Relaxed structures from a DFT study of a Ga vacancy near the interface of SiO2 on the polar faces of Al0.25Ga0.75N

They can include metastable forms and reference structures, such as a clean host or a free molecule. Learned potentials proposed many of the starting structures, and made any amorphous part.

A periodic cell (Al40Ga117H12N150O146Si66, charge +3), relaxed in HSE06:
531
Lattice="11.0371 11.4701 0 -11.9201 11.4701 0 0.8757 -0.6175 24.9292" pbc="T T T"
N 2.358 8.749 0.428
N 1.856 20.299 0.436
N -3.003 7.145 0.468
N -3.428 18.636 0.477
N -6.866 11.048 0.571
N 4.65 11.029 0.555
N -2.079 4.142 0.678
N 3.307 5.683 0.688
N 0.172 6.404 0.67
N -6.065 7.915 0.676
N 5.431 7.909 0.658
N -2.527 15.621 0.673
N -5.682 16.347 0.73
N 5.793 16.358 0.744
N 2.847 17.187 0.717
N -0.289 17.919 0.691
N 1.038 3.372 0.835
N -3.739 10.295 0.845
N 7.791 10.303 0.833
N 0.588 14.892 0.827
N -1.165 21.024 0.832
N -1.11 1.124 0.916
N -0.757 9.517 0.873
N -10.044 11.869 0.856
N -1.579 12.622 0.923
N -4.715 13.359 0.861
N 6.778 13.364 0.865
N -7.791 14.145 0.939
N 3.7 14.196 0.941
Al 1.08 10.002 1.035
N 1.439 11.902 0.961
Ga -1.212 7.608 1.142
Ga -3.456 5.378 1.237
Ga 1.938 6.973 1.246
Ga -7.397 9.289 1.196
Ga 4.127 9.266 1.2
Ga 3.402 12.339 1.185
Ga -3.903 16.877 1.232
Ga 1.469 18.507 1.248
Ga -1.636 19.183 1.215
Ga -0.32 4.66 1.317
Ga -4.283 8.481 1.282
Ga 7.223 8.495 1.286
Al -10.429 10.054 1.263
Al -2.048 10.879 1.342
Ga -5.163 11.546 1.337
Ga 6.376 11.535 1.328
Ga -8.188 12.304 1.29
Ga -0.787 16.191 1.318
Al 0.59 1.636 1.44
Ga 2.79 3.951 1.407
Al 5.021 6.157 1.356
Al 9.492 10.846 1.417
Al 0.095 13.188 1.39
Ga 8.573 13.845 1.393
Ga -2.949 13.881 1.391
Ga 2.342 15.461 1.414
Al 4.569 17.637 1.365
Ga -6.029 14.636 1.488
Ga 5.484 14.642 1.498
N 1.131 9.921 3.058
N -3.449 5.439 3.233
N 1.967 6.984 3.216
N -1.213 7.669 3.172
N -4.323 8.471 3.244
N 7.157 8.477 3.237
N -7.375 9.219 3.205
N 4.121 9.223 3.182
Ga 1.523 11.773 3.237
N 3.314 12.321 3.243
N -3.893 16.918 3.226
N 1.525 18.477 3.242
N -1.653 19.188 3.196
N 0.658 21.445 3.184
N 0.622 1.635 3.305
N 2.805 3.989 3.341
N -0.313 4.675 3.268
N 5 6.215 3.26
Ga -0.687 9.464 3.31
N -2.032 10.785 3.28
N 9.444 10.79 3.291
N -5.153 11.553 3.292
N 6.335 11.552 3.283
N -8.199 12.318 3.268
N 0.176 13.112 3.301
N -2.958 13.872 3.34
N 8.526 13.87 3.339
N -0.759 16.156 3.271
N 4.557 17.683 3.27
N -6.019 14.674 3.401
N 5.46 14.668 3.411
N 2.357 15.46 3.354
Ga 0.189 6.449 3.836
Ga -1.139 20.969 3.843
Ga 1.036 3.419 3.927
Ga -2.087 4.196 3.909
Al 3.264 5.735 3.903
Ga -2.986 7.205 3.862
Al -6.071 7.984 3.853
Al 5.427 7.979 3.861
Al 2.421 8.714 3.873
Ga -3.846 10.258 3.87
Ga 7.668 10.261 3.892
Ga -6.927 11.013 3.899
Ga 4.588 10.992 3.876
Ga -9.976 11.789 3.858
Ga -1.613 12.599 3.867
Ga 9.882 12.585 3.91
Ga -4.735 13.343 3.948
Ga -7.81 14.118 3.932
Ga 3.674 14.126 3.911
Ga 0.584 14.926 3.913
Ga -2.544 15.693 3.902
Al -5.61 16.447 3.909
Al 5.867 16.443 3.901
Al 2.811 17.225 3.896
Ga -0.285 17.965 3.852
Ga -3.412 18.694 3.88
Al 1.935 20.227 3.866
Ga 6.77 13.331 3.952
N 2.493 8.655 5.716
N 3.227 5.733 5.8
N 0.189 6.448 5.816
N -2.974 7.259 5.82
N -6.068 8.029 5.769
N 5.435 8.03 5.769
N -3.897 10.313 5.838
N 7.637 10.302 5.849
N 4.61 10.998 5.85
N -9.993 11.807 5.803
N -1.64 12.622 5.818
N 9.87 12.586 5.845
N -5.603 16.447 5.805
N 5.864 16.451 5.799
N 2.781 17.22 5.801
N -0.26 17.947 5.826
N -3.395 18.723 5.831
N 1.959 20.208 5.793
N -1.145 20.989 5.79
N 0.997 3.432 5.857
N -2.042 4.224 5.86
N -6.911 11.004 5.864
N -4.758 13.309 5.888
N 6.736 13.308 5.891
N -7.819 14.113 5.871
N 3.642 14.116 5.857
N 0.537 14.952 5.851
N -2.489 15.709 5.855
N -0.319 9.741 5.962
N 0.665 10.227 6.12
Al -0.282 4.654 6.445
Al 1.962 7.018 6.402
Al 4.104 9.221 6.433
Al -7.356 9.255 6.445
Ga 9.439 10.783 6.436
Ga 8.542 13.861 6.448
Al -0.769 16.246 6.444
Al 1.479 18.466 6.41
Ga 0.609 21.504 6.444
Ga 0.611 1.613 6.46
Ga 2.778 3.958 6.454
Ga -3.432 5.429 6.512
Ga 4.996 6.258 6.495
Ga -1.25 7.417 6.548
Ga -4.334 8.504 6.511
Ga 7.174 8.507 6.492
Al 6.376 11.537 6.475
Al -5.236 11.575 6.478
Ga -8.249 12.316 6.473
Ga -3.04 13.96 6.455
Ga -6.061 14.677 6.484
Ga 5.48 14.679 6.485
Ga 2.335 15.45 6.473
Ga -3.868 16.967 6.514
Ga 4.551 17.727 6.504
Ga -1.628 19.238 6.452
Ga -2.342 11.043 6.563
Ga 3.608 12.388 6.591
Ga -0.127 13.391 6.617
N -0.301 4.689 8.32
N 1.924 6.981 8.304
N -0.748 16.147 8.32
N 1.481 18.436 8.306
N 0.642 1.585 8.398
N 2.804 3.932 8.385
N -1.221 7.764 8.384
N 7.13 8.488 8.449
N -7.31 9.237 8.355
N 4.166 9.238 8.352
N -10.419 10.1 8.404
N -2.09 10.795 8.378
N 9.433 10.776 8.365
N -5.18 11.585 8.365
N 6.302 11.583 8.36
N -8.26 12.364 8.422
N 3.223 12.374 8.414
N 0.183 13.076 8.411
N -2.951 13.859 8.362
N 8.526 13.863 8.36
N -6.064 14.706 8.432
N 5.408 14.703 8.426
N 2.357 15.4 8.391
N -1.651 19.253 8.393
N -3.458 5.449 8.45
N 5.049 6.254 8.488
N -4.359 8.488 8.457
N -3.894 16.922 8.459
N 4.609 17.721 8.489
Ga 2.378 8.767 8.93
N 1.036 10.126 8.854
Al -7.817 14.157 8.943
Ga -0.331 17.959 8.938
Ga 1.924 20.238 8.914
Ga 1.032 3.395 9.027
Ga -2.063 4.169 9.011
Ga 3.262 5.704 9.044
Ga 0.158 6.467 8.969
Ga -3.884 10.284 9.044
Ga 7.66 10.283 8.998
Ga -6.948 11.049 9.034
Al -9.975 11.845 9.042
Ga -1.65 12.589 9.05
Ga 9.863 12.576 8.966
Ga -4.741 13.39 9.035
Ga 6.764 13.378 9.024
Al 3.669 14.181 8.978
Ga -2.521 15.657 9.029
Ga 2.821 17.18 9.042
Ga -3.002 7.233 9.129
Ga -0.766 9.537 9.068
Ga 4.568 11.009 9.064
Al 1.513 11.887 9.075
Ga 0.588 14.924 9.084
Al -5.614 16.434 9.14
Al 5.866 16.426 9.145
Ga -3.414 18.723 9.107
Ga -1.15 21.022 9.076
Al -6.082 8.013 9.16
Al 5.417 8.014 9.156
N -7.838 14.203 10.775
N 3.637 14.205 10.792
N 1.905 20.162 10.84
N -2.05 4.116 10.91
N 0.154 6.513 10.872
N 2.383 8.689 10.933
N -3.824 10.309 10.932
N 7.696 10.302 10.903
N -1.632 12.595 10.915
N 9.857 12.597 10.86
N -2.497 15.582 10.929
N -0.295 17.971 10.85
N 0.987 3.324 10.959
N 3.19 5.736 11.022
N -2.972 7.239 11.044
N -0.794 9.565 11.037
N -6.97 11.03 11.013
N 4.53 11.044 11.003
N -9.935 11.865 10.985
N 1.551 11.96 11.014
N -4.68 13.391 10.971
N 6.81 13.394 10.963
N 0.532 14.812 10.994
N 2.748 17.204 11.015
N -3.384 18.72 11.04
N -6.153 8.083 11.139
N 5.358 8.088 11.129
Ga 1.066 10.083 11.076
N -5.611 16.409 11.094
N 5.863 16.404 11.094
N -1.098 21.063 11.063
Al 1.419 18.435 11.199
Al 1.874 6.975 11.272
Al 0.547 1.557 11.537
Ga -0.286 4.681 11.514
Ga -5.162 11.598 11.543
Ga 6.352 11.585 11.514
Ga -8.135 12.485 11.504
Al 8.584 13.848 11.54
Ga -0.746 16.175 11.54
Ga 2.74 3.903 11.65
Ga -10.312 10.06 11.572
Ga -2.095 10.841 11.614
Ga 9.429 10.847 11.553
Ga 3.37 12.478 11.575
Al 0.103 13.046 11.607
Al -2.924 13.858 11.579
Ga -6.115 14.568 11.593
Ga 5.376 14.552 11.586
Ga -3.325 5.402 11.671
Ga -4.283 8.545 11.691
Ga 7.217 8.553 11.682
Al -7.559 9.339 11.664
Al 3.97 9.352 11.744
Ga 2.302 15.375 11.668
Ga -3.772 16.894 11.676
Ga -1.598 19.229 11.739
Ga 4.969 6.238 11.804
Ga -1.176 7.748 11.758
Ga 4.521 17.69 11.809
O 4.618 13.444 13.026
O -6.842 13.466 13.037
O -8.82 9.707 13.102
O 0.256 0.987 13.156
H 2.789 3.747 13.168
O -0.084 5.131 13.246
O -0.243 12.495 13.208
O 8.883 13.622 13.225
H 2.345 15.254 13.189
H -0.973 7.833 13.273
O 3.123 9.727 13.262
O -5.007 11.375 13.3
O 6.495 11.378 13.276
O -2.666 13.612 13.266
O -0.536 16.673 13.258
H -1.365 19.341 13.253
O -2.768 5.237 13.37
O -3.932 8.914 13.443
O 7.572 8.932 13.439
O -3.213 16.723 13.376
O 4.987 6.059 13.62
O 9.116 11.062 13.639
O 4.524 17.509 13.626
O -2.416 11.059 13.715
Si 9.876 12.575 13.928
Si -3.996 10.396 14.05
Si 7.543 10.427 14.015
Si -1.656 12.588 13.98
Si -1.381 5.21 14.188
Si -1.834 16.734 14.205
Si -8.505 9.261 14.693
Si -6.71 13.725 14.661
Si 4.767 13.688 14.655
O 2.828 19.154 14.653
O 3.23 7.6 14.755
Si 3.209 9.205 14.803
O 5.967 14.802 14.803
O -5.557 14.884 14.806
O -7.132 10.055 14.916
Si 4.156 6.297 14.986
Si 3.699 17.816 14.981
O -1.3 3.969 15.21
O 3.045 5.131 15.21
O -1.364 6.518 15.169
O -8.195 14.099 15.177
O 3.308 14.167 15.155
O -1.712 15.488 15.215
O -1.853 18.044 15.187
O 4.643 9.743 15.27
O 2.576 16.674 15.269
O -0.852 1.435 15.473
O 5.113 12.373 15.497
O -1.322 12.945 15.512
O -4.579 10.43 15.564
O 7.091 10.577 15.561
O -6.267 12.467 15.554
O 1.166 3.185 15.693
O 0.739 14.68 15.705
Si 2.699 3.688 15.837
O -9.655 9.525 15.796
O -3.693 5.541 15.898
O 2.021 9.581 15.863
Si -6.122 10.896 15.857
Si 2.271 15.191 15.851
O -4.162 17.037 15.915
Si -0.399 2.92 16.012
Si 5.531 10.885 15.954
Si -0.832 14.429 16.024
Si -4.788 15.522 16.097
Si 6.703 15.499 16.086
O 5.08 6.495 16.34
O -6.411 6.567 16.329
Si -2.502 6.632 16.291
Si -2.985 18.129 16.322
O -2.777 8.237 16.52
O 8.614 8.248 16.59
O -0.475 9.623 16.636
O -3.744 14.467 16.732
O -1.047 21.142 16.708
O 7.707 14.441 16.782
O 5.497 15.724 17.145
Si 1.056 9.395 17.161
O -5.953 15.69 17.211
Si 0.494 20.861 17.167
Si -1.926 9.364 17.334
O -6.618 10.555 17.345
O 2.967 3.783 17.405
Si 9.434 9.38 17.428
O 2.565 15.217 17.419
O 5.191 10.721 17.504
O -0.837 3.032 17.575
O -2.793 10.714 17.6
O -1.271 14.542 17.587
Si 5.616 5.725 17.691
O -1.987 6.145 17.745
Si 5.17 17.221 17.659
O 8.542 10.698 17.772
O -2.443 17.62 17.76
O 1.155 7.941 17.926
O 0.619 19.407 17.919
Si -2.38 2.942 18.106
Si -2.826 14.423 18.078
O -10.026 10.531 18.218
O 1.462 10.538 18.267
O -4.535 6.259 18.483
O 6.938 6.253 18.521
O 4.405 5.625 18.744
O 3.971 17.098 18.724
Si 3.147 4.604 18.76
O -1.529 8.9 18.843
Si 2.712 16.077 18.756
Si -3.029 5.758 18.92
Si -6.517 10.992 18.896
Si -3.407 11.481 18.913
O -3.004 13.03 18.852
O 8.507 13.05 18.938
O 1.41 17.012 18.949
Si -3.474 17.218 18.943
O -2.04 20.357 18.91
O 1.859 5.547 19.018
O -2.871 4.151 19.087
Si 5.035 11.096 19.05
O -4.98 11.363 19.104
Si 8.068 11.516 19.111
O -7.386 12.344 19.143
O -3.323 15.606 19.082
O 4.098 12.413 19.217
Si 1.424 7.077 19.29
Si 0.954 18.528 19.264
O 6.519 11.487 19.49
Si -10.192 11.091 19.741
O 3.422 3.423 19.813
O -6.974 9.702 19.79
O 4.468 9.775 19.832
Si 1.255 11.112 19.774
O 2.126 1.174 19.937
O 2.964 14.93 19.86
O 1.664 12.663 19.975
O 2.176 19.281 20.007
O 2.631 7.833 20.063
Si -8.313 13.316 20.068
Si 3.134 13.353 20.129
Si -1.497 9.834 20.17
Si 10.013 9.817 20.236
O -2.801 10.761 20.237
O 11.253 10.834 20.201
O -0.271 10.875 20.216
O -2.554 6.496 20.275
O 0.128 6.911 20.279
O -2.988 17.937 20.305
O -0.313 18.319 20.277
O 8.749 10.789 20.391
Si -8.176 9.098 20.696
Si 3.279 9.148 20.727
O -9.269 10.28 20.788
O 2.149 10.296 20.854
Si -1.275 7.132 21.033
Si -1.7 18.566 21.055
O -1.429 8.722 21.327
O -1.805 20.153 21.363
O -7.592 13.362 21.513
O 3.804 13.365 21.607
O -6.107 11.228 22.071
O 5.323 11.235 22.107
O -7.823 8.66 22.234
O 3.648 8.742 22.273
O -1.367 6.453 22.546
Si -6.677 12.626 22.585
Si 4.785 12.638 22.627
O -1.795 17.905 22.575
O 6.155 8.611 23.127
O 5.39 4.228 23.179
O 1.605 7.275 23.241
O -5.314 8.629 23.167
O 4.911 15.666 23.231
O 1.128 18.771 23.234
O 0.002 4.254 23.273
O 2.779 4.664 23.318
O -0.418 15.714 23.294
O -1.297 1.905 23.387
O -2.692 4.124 23.397
O -4.097 6.231 23.381
O -5.499 13.409 23.39
O -1.725 13.376 23.364
O 5.971 13.417 23.412
O -3.133 15.561 23.374
O 2.31 16.153 23.361
O -4.512 17.708 23.379
O 1.552 0.875 23.508
O 4.66 6.618 23.52
Ga 6.056 10.347 23.473
Ga -5.461 10.369 23.498
O 4.228 18.079 23.537
Si 2.263 19.845 23.528
Ga 1.218 5.525 23.631
Si -2.532 6.695 23.64
O -2.747 8.289 23.577
Si 2.784 8.29 23.558
O 8.73 8.315 23.562
O 10.353 10.334 23.633
O -3.703 10.888 23.554
O 7.781 10.896 23.572
O 1.1 12.275 23.557
O -9.479 9.849 23.67
O -7.781 12.089 23.729
Ga -4.893 15.179 23.699
Ga 6.578 15.204 23.712
Ga 0.748 17.041 23.654
Si -2.957 18.201 23.66
Si -1.269 3.448 23.787
Si 4.223 5.062 23.813
Si -5.335 7.223 23.824
Si 6.158 7.214 23.809
O -1.134 10.3 23.757
Ga -0.674 12.046 23.85
O 3.701 12.066 23.816
Si -1.709 14.924 23.779
Si 3.759 16.547 23.838
Ga -0.196 0.584 23.855
O 2.037 9.779 23.913
Si -2.645 9.81 24.002
Si 8.882 9.837 23.991
Si -9.202 11.399 24.023
Si 2.284 11.384 24.092
H 1.942 2.726 24.741
H 1.5 14.299 24.732
H -0.341 20.508 24.742
H -0.011 9.014 24.785
H -3.886 12.72 24.766
H 7.618 12.724 24.77
H -6.806 13.563 24.856
H 4.705 13.667 24.862
